Task: estimate the optB88-vdW//rev-vdW-DF2 result for the surface step H$_2$* + O* → OH* + H* on an Ru(0001) slab carrying 7.9 preadsorbed O atoms per nm² (lateral cell area: 1.02 nm²) (remark: the same calculation in rev-vdW-DF2 missed its lab check on clean surfaces' barriers).
Answer: activation energy E$_a$ (reference: reactants adsorbed separately) 0.71 eV, reverse E$_a$ relative to isolated adsorbed products 0.87 eV and ΔE$_a$,app (covered − clean), with gas-phase reference states 0.72 eV

Q: What does r²SCAN ΔSCF on HSE06 geometries give for an In atom (bonded to 5 O at 2.07 to 2.21 Å; 2.6 Å from the defect's centre; 4.5 Å into the amorphous InGaZnO4 from the interface) at an O vacancy (charge +2; 5.2 Å into the amorphous InGaZnO4 from the interface) in a stack of amorphous InGaZnO$_4$ with an amorphous HfO$_2$ overlayer (remark: atoms' shifts narrowly missed their lab check; one small model of the interface; includes a wider rearrangement of the stack; atoms move off their sites)?
A: The In 3d chemical shift from the average binding energy in the bulk-like region of the amorphous InGaZnO$_4$ in the absence of the defect is 0.30 eV.